{"compound": "ordered Mg0.4Zn0.6O", "space_group": "Imm2, No. 44", "system": "-1.5% (001) biaxial strain", "method": "BLYP", "calculated minimum direct energy gap [eV]": 1.887, "measured": "Mg0.4Zn0.6O (alloy, wurtzite, P63mc): optical gap = 4.35 eV (film, 298 K, approximate, excitonic absorption edge, barrier layers, optical transmittance)"}
{"compound": "In5PdY3", "space_group": "P-62m, No. 189", "method": "r2SCAN+SOC", "density of states N(E) averaged over approximately E_F ± 0.2 eV [states/eV per atom]": 0.288}
{"compound": "Lu2SeO5", "space_group": "Aem2, No. 39", "system": "lattice fixed to that of Bi2SeO5", "method": "HSE06+D3(BJ)", "calculated minimum direct energy gap [eV]": 5.619}
{"compound": "Ti2Se3", "space_group": "P21/m, No. 11", "method": "DFT-PBEsol", "density of states N(E) averaged over approximately E_F ± 0.2 eV [states/eV per atom]": 0.652}
{"compound": "HgSnSe2", "space_group": "I-42d, No. 122", "method": "PET-MAD-S 1.6 (machine-learned potential)", "cell volume per atom [Å³ per atom]": 33.9}
{"compound": "Cd3STe2", "space_group": "P1, No. 1", "system": "lattice fixed to that of Hg3STe2", "method": "DFT (LDA)", "calculated VBM–CBM gap [eV]": 0.00}
{"compound": "Sr2CaLaNi8", "space_group": "R3m", "system": "at 12 GPa", "method": "BEEF-vdW", "density of states N(E) averaged over approximately E_F ± 0.4 eV [states/eV per atom]": 0.651}
{"compound": "Fe7Rh", "space_group": "Fm-3m, No. 225", "method": "DFT (LDA)", "remark": "doubtful: it includes the strain energy of another functional's geometry", "heat of formation [eV atom⁻¹]": 0.29}